DFT results

GeSi2 in P-3m1, +3.6% biaxial strain in the (0001) plane, other dimensions held / Tersoff (force field) / strain energy 35.20 meV per atom / direction-averaged in-plane stress σ_ip (positive for tension) 6.950 GPa
CsCl-type CsI in Pm-3m / SCAN / hole effective mass m_h* harmonically averaged over directions 0.996 m0
GaSb / SCAN / cell volume per atom 28.4 Å3/atom
Na9Sn4 in Cmcm / DFT (r2SCAN) / longest center-to-vertex distance in the Na coordination polyhedron 4.056 Å
cubic perovskite SrSnO3 / DFT-PBEsol / m_e* 0.19 m0
C15 CaAl2, at a pressure of 1 GPa / DFT-PBEsol (remark: without LO-TO splitting) / highest-frequency Γ mode without LO–TO splitting 371 cm^-1
TaS2, 2D sheet / DFT (r2SCAN) / E_vac − E_F 6.06 eV
Na2CuNbO4 in P-6m2, at 3 GPa / DFT-PBE / near-Fermi-level density of states (DOS, window half-width ≈ 0.2 eV) 0.210 states/eV per atom